Within r²SCAN, the B19 WIr(011) surface in Pmma is found to have an E_surf of 3.08 J/m². the Th2Al2C3(021) surface in Pnnm was studied in r2SCAN+rVV10, where its E_surf equals 1.76 J/m². Within r²SCAN, the Heusler Ni2ZrGa(331) surface (ISPIN = 1) is found to have an E_surf of 1.88 J/m². Within r²SCAN, the Nd3AlTi3O12(111) surface in P1 is found to have an E_surf of 1.27 J/m². the CaPt(111) surface in Pm-3m was studied in GGA-PBE, where its E_surf equals 0.86 J/m². The (001) surface of BaRe2Si2 in I4/mmm was studied in r²SCAN, where its E_surf equals 0.87 J/m². the BaTh2N3(0001) surface in P-3m1 (same orientation, cut at a different position) was studied in GGA-PBE, where its E_surf equals 0.83 J/m². the CsBaInTe3(110) surface in Cmcm was studied in r2SCAN+rVV10, where its E_surf equals 0.34 J/m². the AlTaN2(0001) surface in P6_3/mmc was studied in r²SCAN, where its E_surf equals 3.10 J/m². the A15 V3Pt(110) surface was studied in GGA-PBE, where its E_surf equals 2.80 J/m². Within r2SCAN+rVV10, the (10-10) surface of ThTe2 in P-62m is found to have an E_surf of 0.43 J/m². The (001) surface of CaDySi in Pnma was studied in r²SCAN, where its E_surf equals 0.84 J/m². Within GGA-PBE, the rock-salt HgTe(311) surface in Fm-3m (same orientation, cut at a different position) (remark: perhaps lowered by a distortion) is found to have an E_surf of 0.23 J/m². the LiMo6S8(001) surface in P1 was studied in r²SCAN, where its E_surf equals 0.45 J/m². Within r2SCAN+rVV10, the (001) surface of YScS3 in Pnma is found to have an E_surf of 1.02 J/m². the HgZr2TiS6(0001) surface in P-3m1 was studied in r²SCAN, where its E_surf equals 0.04 J/m². Within r²SCAN, the (110) surface of Ba2RhTaO6 in Fm-3m is found to have an E_surf of 1.57 J/m². Within r2SCAN+rVV10, the (211) surface of Ba3AuN in Pm-3m is found to have an E_surf of 0.29 J/m². the BaIn2GeTe6(100) surface in I422 was studied in r2SCAN+rVV10, where its E_surf equals 0.27 J/m². The (171) surface of PtAl12 in Cmmm was studied in r²SCAN, where its E_surf equals 0.99 J/m². the CsCu2Se2(103) surface in I4/mmm was studied in GGA-PBE, where its E_surf equals 0.16 J/m². the ordered Hf0.5Ti0.5N(10-14) surface in R-3m was studied in r²SCAN, where its E_surf equals 1.56 J/m². The (001) surface of V2Au6AlC in Pm was studied in r²SCAN, where its E_surf equals 0.87 J/m². Within r2SCAN+rVV10, the RbLaPt4(0001) surface in P-3m1 is found to have an E_surf of 0.61 J/m². the Hf2ZrBe4H(112) surface in Imm2 was studied in r²SCAN, where its E_surf equals 2.13 J/m². Within GGA-PBE, the CsPt2Si(0001) surface in R-3m is found to have an E_surf of 0.29 J/m². the alpha-ThSi2-type CaSi2(213) surface was studied in r²SCAN, where its E_surf equals 0.71 J/m². Within GGA-PBE, the (100) surface of Pt2Be in Fm-3m is found to have an E_surf of 1.63 J/m². the LaThN2(102) surface in Pmmn was studied in r²SCAN, where its E_surf equals 0.96 J/m². Within r²SCAN, the Sr2PdO3(001) surface in Immm is found to have an E_surf of 0.73 J/m². Within r²SCAN, the Ag11Sb(100) surface in Cmcm (same orientation, cut at a different position) is found to have an E_surf of 0.76 J/m². Within r²SCAN, the (10-11) surface of Ba2Rh3Pt in R-3m (another cut) is found to have an E_surf of 0.95 J/m².